Simulation summary

formula	space group	theory	remark	result
monoclinic C12H12CoN4O4	C2/c	r²SCAN+rVV10	elastically unstable	elastic constant C44 12.2 GPa; elastic constant C55 10.3 GPa; elastic constant C66 2.6 GPa; elastic constant C15 -3.5 GPa; elastic constant C25 -6.4 GPa; elastic constant C35 -1.7 GPa
monoclinic Ca2YTaN4	P2/m	r2SCAN	-	elastic constant C46 0.6 GPa
Fe4Si	I4/m	r2SCAN	elastically unstable	elastic constant C16 -92.7 GPa
orthorhombic Ba2Ag5Ga5	Amm2	r2SCAN	-	elastic constant C44 25.9 GPa; elastic constant C55 34.2 GPa; elastic constant C66 26.0 GPa
monoclinic YAgSn2Se4	P2/m	r²SCAN+rVV10	-	elastic constant C44 39.8 GPa; elastic constant C55 36.7 GPa; elastic constant C66 22.1 GPa; elastic constant C15 -14.7 GPa; elastic constant C25 11.5 GPa; elastic constant C35 -3.4 GPa
Y4Au3Si	Pmm2	r2SCAN	-	elastic constant C44 46.8 GPa; elastic constant C55 13.8 GPa; elastic constant C66 52.6 GPa
Li2CoW2O8	P-1	r²SCAN+U	-	elastic constant C11 229 GPa; elastic constant C12 75.4 GPa; elastic constant C13 73.6 GPa; elastic constant C22 209 GPa; elastic constant C23 87.5 GPa; elastic constant C33 196 GPa
monoclinic FeCo4Ni8	C2/m	r2SCAN	-	elastic constant C44 162 GPa; elastic constant C55 92.0 GPa; elastic constant C66 154 GPa; elastic constant C15 31.5 GPa; elastic constant C25 5.7 GPa; elastic constant C35 -40.3 GPa